DFT results

* amorphous In2O3, In atom (bonded to 5 O at 2.08 to 2.21 Å) (the 2nd highest in coupling of 3 such), melt-quench model no. 1, without defects: r²SCAN with semicore states (remark: such values missed their lab check, which had only other elements; a learned potential made the glass) ¹¹⁵In quadrupolar coupling constant C_Q 171 MHz
* bare molybdenum(110) versus amorphous HfO2, OH coverage 6.7 nm⁻², initial uptake of MoO2Cl2 after the inhibitor acetylacetone (enol) (100 Pa; a full layer wherever it stays), at 10 Pa precursor: transition-state theory on optB88-vdW//r²SCAN+rVV10 (no better than guessing on published processes) (remark: r2SCAN+rVV10 missed its lab check on sticking probabilities; first steps on ideal surfaces, not a film's selectivity; one patch of a glass that a learned potential made; this approach missed its lab check on selectivity; uptake on HfO2 is rough; uptake on Mo(110) is rough) orders of magnitude by which uptake on Mo(110) is faster than on HfO2 at 250 °C 1.6
* monoclinic HfO2 [P2_1/c, No. 14], rhodium substituting for hafnium, net charge -1 e: r²SCAN average net Bader charge of 2 oxygen atoms at a distance of 2.0 Å from the defect centre -1.15 e, Bader charge of one O atom 2.1 Å from the defect center (lower value of the 2 types at that distance) -1.25 e, Bader charge of one O atom 2.1 Å from the defect center (higher value of the 2 types at that distance) -1.19 e, average net Bader charge of 2 oxygen atoms at a distance of 2.2 Å from the defect centre -1.28 e, Bader charge on a single O atom at 2.8 Å from the defect centre -1.30 e, Bader charge on a single Hf atom at 3.1 Å from the defect centre 2.64 e
* model 3 of a 4H-SiC slab with SiO2-covered polar surfaces, O atom (bonded to 2 Si at 1.61 to 1.66 Å with an angle of 145°; 3.6 Å from the defect's centre; 1.6 Å into the amorphous SiO2 from the interface at the C face (000-1) of 4H-SiC) at interstitial C (charge 0; 0.4 Å into the amorphous SiO2 from the interface at the C face (000-1) of 4H-SiC) in a stack: r²SCAN ΔSCF on HSE06 geometries (remark: atoms' shifts narrowly missed their lab check; one small model of the interface; a lower structure may be missing) ΔBE (O 1s, same atom, with defect minus without) -0.69 eV
* monoclinic ordered In0.125Al0.875N [Cm, No. 8], lanthanum substituting for aluminum, ordered alloy, Wyckoff position 2a, coordinated by 4 N at an average distance of 1.91 Å: HSE PL FWHM (300 K, electron capture, initial charge +1) 0.53 eV
* Ba4Sn3O10 in the Ruddlesden-Popper structure, stress-free, space group I4/mmm, the ideal Ruddlesden-Popper cell's axes a ≤ b, single domain at 0 K and fixed strain: LDA (remark: not checked against measurements) dielectric constant along b between fields of ±1 MV/cm 20.5, b-axis polarisation at 1 MV/cm relative to zero field 1.73 μC/cm2, dielectric energy density at an applied field of 1 MV/cm in the b direction 0.86 J/cm³
* c-Si, hydrogen interstitial neighboring substitutional gold, charge 0, spin 1, about Cs symmetry, nucleus: Si with 3 Si at 2.33 to 2.35 Å and 1 Au at 2.36 Å, 2.36 Å from the atom with the most spin: PBEsol on HSE06 geometries (remark: the ground state is unsure) Voronoi spin population of the atom 0.098 electrons
* β-ZrF4(100) with one extra ZrF4 unit, reaction Zr(hfac)* + F* + Hhfac(g) → Zr(hfac)2* + HF(g) at the added Zr atom (originally bonded to 6 F), surface unit cell of 1.54 nm²: HSE06-D3(BJ)//r²SCAN+rVV10 (remark: not checked against measurements) reaction energy of the ligand's uptake -0.32 eV
* gaseous Si(SiH3)Cl2, name: dichloro(silyl)silicon: PBE0-D3(BJ)//ωB97X-D3(BJ) (remark: not checked against measurements) IP_vert 8.30 eV, E(neutral) − E(anion) with both at the neutral equilibrium geometry 1.56 eV, EA_ad 2.35 eV, vertical detachment energy (VDE) of the anion 2.97 eV
* hexagonal La2O3, oxygen interstitial, minimum-energy configuration at every charge state: r²SCAN (remark: not checked against measurements) E(0/-2) - E_VBM 1.44 eV, pressure coefficient of the (0/-2) transition level relative to the valence band maximum -17 meV/GPa, d[E_C − ε(0/-2)]/dP 19 meV/GPa
* GaAs(001)-β2(2×4), clean, reaction H2(g) → H* + H* (dissociative adsorption) at the two atoms of one dimer (bare As and bare As), top-layer dimer, 2.55 nm² cell: r²SCAN+rVV10 (remark: not checked against measurements) ΔE_ads before reaction (negative if bound) -0.08 eV, energy of reaction, from isolated reactants to product 1.02 eV
* beta-Si3N4 (0001) with 6.0 OH and 6.0 NH groups per nm², dicarbonyl(methylcyclopentadienyl)(nitrosyl)molybdenum adsorbed, 1.50 nm² surface unit cell: transition-state theory on r²SCAN+rVV10 (remark: not checked against measurements; the slab has a lower form) Arrhenius activation energy of molecular desorption at 250 °C 0.71 eV, log10 of the desorption prefactor of the molecularly adsorbed species in s⁻¹ at 250 °C 17.8, log10[k_des,mol (s⁻¹)] at 150 °C 9.3, log10[k_des,mol (s⁻¹)] at 250 °C 11.0, log10[k_des,mol (s⁻¹)] at 350 °C 12.1, log10[k_des,mol (s⁻¹)] at 450 °C 12.8
* clean (111) facet of Cu, reaction HfCl4 → HfCl3* + Cl* at a full inhibitor layer of benzotriazole (bound by benzotriazole → C6H4N3* + ½ H2; 4.7 per nm²), A = 1.48 nm², P = 10 Pa: transition-state theory on r²SCAN+rVV10 (remark: not checked against measurements; from a constrained structure, not a true saddle; with estimated vibrations) k_B T² d ln k/dT for the reaction from the adsorbed state at 250 °C 2.15 eV, lg(A/s⁻¹) for the forward reaction of the adsorbed reactant, T = 250 °C 12.7, log10 of the first-order rate constant for reaction of the adsorbed species, in s⁻¹, at 250 °C -7.9, log10 of the back-reaction rate constant in s⁻¹ at 250 °C 12.4, log10(forward TOF / s⁻¹) at 250 °C, without the back reaction -18.1
* Σ3 (110)/(114)[1-10] ATGB in CsCl-type IrAl: r²SCAN (remark: not checked against measurements) interfacial work of separation 3.35 J/m2
* hydroxylated α-cristobalite SiO2(101) (single silanols, 4.9 OH/nm²), C atom (in C12H14Hf; bonded to 3 H and C; one of 2 alike) of the adsorbed product of the step O-Hf(MeCp)2(OMe)* + H → O-Hf(MeCp)2* + MeOH (earlier: Hf(MeCp)2Me(OMe) binds at O-H and loses Me as CH4), at a coverage of 0.61/nm²: r²SCAN ΔSCF on r²SCAN+rVV10 geometries (remark: its lab check passed, but had no case like this; the product may have lower forms) C 1s binding energy (referenced to the vacuum level of the adsorbate-free surface, calibrated to one measured line) 290.20 eV
* a-In–Ga–Zn–O with cation ratio In:Ga:Zn = 10:1:1, In atom (with a share of the trapped electrons; neighbours O at 2.16, 2.24, 2.26 and 2.28 Å; nearest metal In at 2.76 Å; 5.26 Å from the defect) at interstitial H (charge -1; as a hydroxyl; nearest metals Zn at 2.5 Å, In at 2.6 Å, In at 2.6 Å, In at 3.0 Å and In at 3.3 Å): r²SCAN (remark: a learned potential made the glass; it may ionize in a larger cell; metals trap two of the electrons, and in HSE06 such forms are almost never as stable as charge +1) sphere-projected s population difference for the same atom (defective minus defect-free) 0.21